Calculated properties

Formula  Case  Theory  Remark  Result
fluorinated monoclinic HfO2(001), with 7.6 bridging F per nm²  Si atom (in SiH3; bonded to 3 H, and to O of the surface) of reacted trisilylamine (split into H6NSi2 (on Hf) and SiH3 (on O)), coverage 0.95 per nm²  r2SCAN ΔSCF on r2SCAN+rVV10 geometries  its lab check passed, but had no case like this; one of several forms of this termination; the surface is metastable, as it has a lower form; other products may be lower  Si 2p3/2 binding energy (referenced to the vacuum level of the adsorbate-free surface, calibrated to one measured line) 107.40 eV
H-terminated Si(110) (one H per top-layer Si atom)  surface Si atom (bonded to H and 2 Si, and to O of the adsorbate; 1.3 Å above the adsorbate-free surface's top heavy atom) beside reacted H2O2 (split into 2 × OH (on Si)), adsorbate coverage of 0.80 per nm²  r2SCAN ΔSCF on r2SCAN+rVV10 geometries  other products may be lower  Si 2p3/2 binding energy (referenced to the vacuum level of the adsorbate-free surface, calibrated to one measured line) 105.27 eV; Si 2p3/2 BE shift from the substrate signal 1.39 eV; initial-state component of the Si 2p3/2 binding energy shift with respect to the substrate line 0.59 eV; final-state (screening) contribution to the Si 2p3/2 binding energy shift from the substrate line 0.80 eV
(101) face of alpha-cristobalite SiO2 carrying 4.9 hydroxyls per square nanometre as single silanols  Si atom (in a molecule with no bond to the surface; bonded to 2 H and 2 N) of intact adsorbed SiH2(NMe2)2, adsorbate coverage of 0.61 per nm²  HSE06 ΔSCF on r2SCAN+rVV10 geometries  its lab check passed, but had no case like this  Si 2p3/2 binding energy (referenced to the vacuum level of the adsorbate-free surface, calibrated to one measured line) 106.88 eV; Si 2p3/2 BE shift from the substrate signal -1.81 eV
pristine (-111) facet of m-ZrO2  Si atom (in C2H6ClSi; bonded to 2 C and Cl, and to O of the surface) of reacted SiMe2Cl2 (split into C2H6ClSi (on O and Zr) and Cl (on Zr)), adsorbate coverage of 0.75 per nm²  PBEsol ΔSCF on r2SCAN+rVV10 geometries  its lab check passed, but had no case like this; other products may be lower  Si 2p3/2 binding energy (referenced to the vacuum level of the adsorbate-free surface, calibrated to one measured line) 106.89 eV